DFT results

Within DFT-LDA, B2 RhIn is found to have a mean density of states in a window of roughly ±0.4 eV centred on EF of 0.502 states/eV per atom. NaLaNiCuAs2 (P3m1) (1 + 1 superlattice) was studied in HSE, where its mean density of states in a window of roughly ±0.4 eV centred on EF equals 0.320 states/eV per atom and its max. Γ phonon freq. (computed cell) equals 228.0 1/cm.